| crystal | symmetry | system | functional | ⁶⁹Ga quadrupolar coupling constant CQ [MHz] | N↑ − N↓ in the atom's Voronoi cell [electrons] |
|---|---|---|---|---|---|
| wurtzite gallium nitride | P63mc, #186 | Ag on the Ga site, charge +1, spin 3/2, about C3v symmetry, nucleus: Ga with 4 N at 1.94 to 1.95 Å, 5.52 Å from the atom with the most spin, mean of 3 alike | DD-PBE0 on HSE06 geometries | 2.00 | -0.001 |